First-principles data

Task: estimate the r2SCAN+rVV10 result for a random alloy of CuIn0.75Al0.25Te2 (I-42d, tetragonal).
Answer: mixing energy 2.8 meV/atom, interaction parameter 0.060 eV per shared site, density 5.87 g/cm³ and volume above Vegard's law 0.0 %

Task: estimate the r2SCAN+rVV10 result for a random alloy of AgIn0.5Ga0.5Se2 (I-42d, tetragonal).
Answer: mixing energy 2.9 meV/atom, interaction parameter 0.046 eV per shared site, density 5.72 g/cm³ and volume above Vegard's law -0.1 %

Q: What does r²SCAN give for a random alloy of Cu2Cd0.5Mn0.5SiS4 (Pmn2_1, orthorhombic)?
A: The mixing energy is 1.2 meV/atom, the interaction parameter is 0.038 eV per shared site, the net spin moment is 0.00 μB/atom, the density is 4.06 g/cm³ and the volume above Vegard's law is 0.0 %.

Q: What does r²SCAN give for a random alloy of Al1.25As0.75O3 (R-3c) (remark: The cell didn't keep the structure that is given, since its atoms moved up to 2.1 Å from their sites, so its values are those of a distorted form; The semilocal gap was 0.09 eV narrower at other k-points than at the end members' valleys, so the gap is too wide by about that)?
A: The mixing energy is 156.7 meV/atom, the interaction parameter is 1.671 eV per shared site, the density is 3.84 g/cm³ and the volume above Vegard's law is -0.1 %.